Simulation summary

crystal  space group  method  result
rubidium sodium telluride RbNaTe5  Cm  r2SCAN+rVV10  hole effective mass along [010] 0.18 m₀; mh* (12° from c) 0.47 m₀; hole effective mass mh* at 12° from the (100) normal 0.81 m₀
KDy(SO4)2·H2O  P21/c  DFT (r2SCAN)  hole effective mass along [010] 24 m₀; hole effective mass at 4° from [101] 24 m₀; hole effective mass at 6° from [10−1] 44 m₀
NiZnP2O7  P-1  r2SCAN+U  hole effective mass at 25° from [1−11] 2.7 m₀; hole effective mass at 3° from [11−1] 9.0 m₀
C10H14O5  P-1  r2SCAN+rVV10  hole effective mass at 17° from [1−10] 6.7 m₀; m* of holes at 17° from the normal to (001) 15 m₀; hole effective mass at 10° from [110] 42 m₀
BaNaAsO4  P3m1  DFT (r2SCAN)  m* of holes parallel to the (001) plane 1.9 m₀
C4H8N2O4  Pbca  r2SCAN+rVV10  hole effective mass along [010] 1.7 m₀; c-axis hole effective mass 5.5 m₀; hole effective mass along the a axis 6.7 m₀
Tl2HgPuSe4  P2/m  r2SCAN+rVV10  hole effective mass at 5° from [101] 0.30 m₀; hole effective mass along [010] 0.49 m₀; hole effective mass at 12° from [10−1] 4.7 m₀
cesium gold phosphide CsAuP  Cmce  r2SCAN+rVV10  hole effective mass along the a axis 0.49 m₀; c-axis hole effective mass 0.56 m₀
C4H20B6N2O14  P-1  r2SCAN+rVV10  hole effective mass mh* at 28° from [100] 9.5 m₀; hole effective mass at 26° from [11−1] 25 m₀; hole effective mass at 18° from [011] 48 m₀
lithium thallium silver bromide LiTlAg2Br6  R3  r2SCAN+rVV10  m* of holes parallel to the (001) plane 2.4 m₀; c-axis hole effective mass 2.3 m₀
VK2OF5  Cm  DFT (r2SCAN)  hole effective mass at 8° from [10−1] 33 m₀; hole effective mass at 21° from [101] 46 m₀
SnZrSe2S2  Pmn21  r2SCAN+rVV10  c-axis hole effective mass 0.38 m₀; hole effective mass along the a axis 2.5 m₀; hole effective mass along [010] 3.9 m₀